formula	system	theory	remark	¹⁷O NMR quadrupolar coupling parameter C_Q [MHz]
reduced-density amorphous InGaZnO4 (ρ = 5.24 g cm⁻³)	O atom (bonded to 2 Ga and 1 Zn; 2.99 Å from the defect) at an O vacancy holding two H (charge +2; as one H on metal and a hydroxyl; the missing O was bonded to 2 In and 2 Zn; nearest metals In at 2.0 Å, In at 2.2 Å, Zn at 2.2 Å, Zn at 2.3 Å and Ga at 3.4 Å)	LAK on r²SCAN geometries	such values missed their lab check; a learned potential made the glass	3.83